| Crystal | Space group | Theory | Computed largest eigenvalue gap in the neighborhood of the Fermi level [eV] | Computed HOMO-LUMO gap [eV] | measured |
|---|---|---|---|---|---|
| Zn2SiO4 | I-42d | HSE12 | 5.296 | 5.296 | Zn2SiO4 (willemite, R-3): band gap = 5.4 eV |